Simulation summary

We ran DFT (PBEsol) on ZrTa3Si3Ge in Pm and found that its computed bandgap is 0.0 eV.
We ran r2SCAN+D3(BJ) on Ta3MoSe8 in Imm2 (+0.5% uniaxial strain along [100]) and found that its lattice parameter a is 3.434 angstrom, its lattice parameter b is 25.81 angstrom, its length of lattice vector c is 5.918 angstrom, its density is 8.044 g/cc, its avg. NN distance rNN is 2.571 angstrom and its d_min(Mo–first shell) is 2.552 angstrom.
We ran hybrid DFT (HSE06) on In₃Ga₄P₆As in Cm (-0.75% biaxial strain in the (100) plane) and found that its computed direct band gap is 1.838 eV.
We ran DFT (PBEsol) on Ba2Y2Sn2O in I4/mmm (on the lattice of Ba2Y2Ge2O) and found that its computed bandgap is 0.0 eV.